As5 Li11 Si6 Te22 [C2, #5], gap: HSE06, wavelength: 589, thickness: 30 by r2SCAN+rVV10 → theoretical Kane parameter Ep for the transition across the lowest direct bandgap 0.08 eV
Be1 Li1 Si1 [P4/nmm, #129] by PBE → volume 13.5 Å³/atom